{"compound": "orthorhombic Ti₂VMoSi₈", "space_group": "C222, #21", "method": "r2SCAN+rVV10", "DOS within ~0.4 eV of E_F [states/eV per atom]": 0.336, "excess enthalpy over a mechanical mixture of F222 TiMoSi₄ and F222 TiVSi₄ [meV/atom]": 0.067}
{"compound": "monoclinic KSbSe₂", "space_group": "P2/c, #13", "method": "PET-MAD-S 1.6 (machine-learned potential)", "G_VRH [GPa]": 6.34, "modulus of elasticity (Hill average) [GPa]": 16.75, "ν_H": 0.322, "speed of sound (longitudinal, polycrystalline) [km/s]": 2.458, "speed of sound (shear waves, polycrystal) [km/s]": 1.261, "Debye temperature derived from elastic moduli [K]": 130.8}
{"compound": "orthorhombic W₃Mo (010)", "space_group": "Cmmm, #65", "system": "slab thickness = 6.7 Å", "method": "GGA-PBE", "DOS within ~0.2 eV of E_F [states/eV per atom]": 0.864}
{"compound": "cubic Nb₆AlIn", "space_group": "Pm3̄, #200", "method": "TPSS", "DOS within ~0.4 eV of E_F [states/eV per atom]": 1.262}
{"compound": "BaFeNiAl9", "space_group": "P-6m2", "system": "neutral Fe-on-Al antisite (next to 8 Al and 2 Fe), 24-atom cell, from the pure elements", "method": "MACE-MPA-0 (machine-learned potential)", "defect formation enthalpy ΔH_f [eV]": 0.95}
{"compound": "rhombohedral Si₂CGe", "space_group": "R3m, #160", "system": "B atom occupying a C lattice site, 1/16 substitution", "method": "DFT-LDA", "DOS within ~0.4 eV of E_F [states/eV per atom]": 0.209}
{"compound": "orthorhombic silver metagermanate (100)", "space_group": "Pmmn, #59", "system": "slab thickness = 4.6 Å", "measured": "bulk Ag2GeO3 (phase not stated): band gap 1.8 eV", "method": "r²SCAN", "theoretical energy gap [eV]": 0.00}
{"compound": "tetragonal thorium dioxide", "space_group": "I4/mmm, #139", "system": "F atom occupying an O lattice site, (001)-oriented, in-plane biaxial strain of -2%, 1 of 16 sites doped", "method": "GGA-PBEsol", "substitution energy [eV]": 1.63}
{"compound": "monoclinic WMoTe₄", "space_group": "Cm, #8", "system": "Cr atom occupying a W lattice site, 1/6 substitution", "method": "optB88-vdW", "theoretical largest energy gap near the Fermi level [eV]": 0.337, "theoretical highest occupied to lowest unoccupied eigenvalue gap [eV]": 0.337}
{"compound": "TaMoSe₄", "system": "Bi atom occupying a Ta lattice site in a sheet, Bi doping level: 25%", "method": "RPBE", "DOS within ~0.4 eV of E_F [states/eV per atom]": 0.392}
{"compound": "trigonal WNbSe₃Te", "space_group": "P3m1, #156", "system": "neutral W monovacancy, cell size N_atoms = 24", "method": "rev-vdW-DF2", "mean radial displacement of the defect's first coordination shell (positive outward) [Å]": 0.011, "largest host-atom relaxation distance [Å]": 0.299}
{"compound": "orthorhombic Cd₃S₂Se (010)", "space_group": "Imm2, #44", "system": "slab thickness = 6.3 Å", "method": "HSE06@PBE", "ionisation energy [eV]": 6.27}